First-principles data

the reaction HCHO* → CH2* + O* on Ru(0001) precovered with 1.9 (MeCp) per nm², 1.59 nm² cell by rev-vdW-DF2 (remark: this method missed its lab check on clean surfaces' barriers; the clean surface's cell may differ in width) -> transition-state energy relative to that on the clean surface, both referenced to the gas phase -0.05 eV
amorphous Si4O5N2, reaction Si-N + HCl → Si-Cl + H-N of one molecule with one Si-N bond, lowest found in a search over such bonds by r2SCAN+rVV10 (remark: this method missed its lab check on reaction energies; a learned potential made the glass) -> energy of the product minus that of the free molecule plus the empty glass -1.66 eV
CH3CH2I adsorbed on Rh(111) precovered with 2.5 Me-amd per nm², 1.57 nm² cell, Me-amd: N,N'-dimethylacetamidinate by rev-vdW-DF2 (remark: this method missed its lab check on clean surfaces) -> binding energy to the surface (negative if bound) -1.03 eV
the aqueous cleavage of the In-As bond of In(OH)2(H2O)-AsH2 (a cluster model of InAs) by water, 6 further explicit waters, in pure water, hydrolysis by LC-ωPBE-D3(BJ)/SMD//B3LYP-D4 (remark: this method missed its lab check; the change with temperature is unreliable; the metal has fewer neighbors than in many solids, so may react far more easily than its film; the metal may hold too few waters; ωB97M-V's barriers on metals are below measured ones) -> decadic logarithm of the Eyring–Polanyi rate per bond in s⁻¹ at 80 °C in neat water 0.1, decadic logarithm of the Eyring–Polanyi rate per bond in s⁻¹ at 160 °C in neat water 1.3
P diffusion along the Σ5 (001) twist grain boundary in fcc Ir by r²SCAN (remark: this method missed its lab check) -> Em(P_Ir–V_Ir) along [310] 1.57 eV, Em(P_Ir–V_Ir) along [-130] 1.41 eV, Em of the P interstitial/interstitialcy along [310] 1.67 eV, Em of the P interstitial/interstitialcy along [-130] 1.66 eV
the reaction CoCp2* → Co(cyclo[CCHCHCHCH])(Cp)* + H* on Co/Si-terminated CoSi(100) precovered with 3.8 I per nm², 1.56 nm² cell by harmonic transition-state theory on r2SCAN+rVV10//rev-vdW-DF2 (remark: the same calculation in rev-vdW-DF2 missed its lab check on clean surfaces' barriers; the search may have missed a lower arrangement of the layer; any barrier to entering the layer is left out; the slab's lower magnetic state isn't used; may be too fast, as any rise to the separated fragments isn't counted) -> log10 of the reactive sticking coefficient at 300 °C, neglecting site blocking by the layer 0.0
gaseous TaCl5(C2H4), name: pentachloro(ethylene)tantalum by binary-encounter-Bethe (BEB) theory on G0W0 levels//ωB97X-D3(BJ) (remark: not checked against measurements) -> k_ion (Maxwellian electrons, kBT = 2 eV) 5e-16 m³/s, k_ion (Maxwellian electrons, kBT = 3 eV) 4.9e-15 m³/s, k_ion (Maxwellian electrons, kBT = 5 eV) 3.6e-14 m³/s, k_ion (Maxwellian electrons, kBT = 10 eV) 1.9e-13 m³/s
amorphous In-Ga oxide (In:Ga = 1:5), O atom (bonded to 1 In and 3 Ga; to 3 Ga without the defect; 2.76 Å from the defect) at interstitial H (charge -1; as a hydroxyl; nearest metals In at 2.5 Å, Ga at 2.6 Å, Ga at 2.6 Å, In at 3.0 Å and Ga at 3.2 Å) by r²SCAN (remark: such values missed their lab check; a learned potential made the glass; metals trap two of the electrons, and in HSE06 such forms are almost never as stable as charge +1) -> oxygen-17 quadrupolar coupling C_Q -3.37 MHz, quadrupolar asymmetry 0.60
bare rutile-phase TiO2 (110) substrate, surface Ti atom (bonded to 5 O, and to Cl of the adsorbate; 1.0 Å below the adsorbate-free surface's top heavy atom) beside reacted SiMe3Cl (split into C3H9Si (on O) and Cl (on Ti)), surface coverage 0.87 nm⁻² by HSE06 ΔSCF on r2SCAN+rVV10 geometries (remark: its lab check passed, but had no case like this; its calibration, in a metal, may not carry over; other products may be lower; less sure, as electrons probably drifted into a level that the hole pulls down; less sure for a transition metal in a compound) -> binding energy Eb of the titanium 2p3/2 level with respect to the vacuum level of the surface without adsorbates (calibrated to one measured line) 464.24 eV
a free-standing (101) film of 8 cation layers cut from polar orthorhombic (Pca21) HfO2, polar axis c, with 5 H2O taken up on each face per 36 Å² cell by r2SCAN+rVV10 (remark: not checked against measurements) -> cation interlayer relaxation Δd_7,8 vs. bulk (counted from the P+ surface) 1.6 %
Mo at the Ir/TiN coincidence phase boundary with (111) planes facing each other and N-terminated TiN, interfacial solute density of one atom per 1.02 nm², 16:13 surface cells in coincidence at 13.9°, TiN side strained by 0.8% and 0.8% by RPBE (remark: not checked against measurements; an idealized interface, with no sites tried inside the TiN) -> solute binding energy at the most stable site relative to a substitutional site in bulk Ir, negative if bound -0.47 eV
silicon-doped wurtzite Al0.75Sc0.25N (6.25% of the cation sites) with 2.08% compensating cation vacancies, (0001) thin film, -3% epitaxial strain, one Al32Sc12Si3N48 SQS supercell, lowest unconstrained path found for ferroelectric switching of 48 f.u. by DFT-LDA (remark: not checked against measurements) -> activation barrier for ferroelectric switching 72.0 meV per formula unit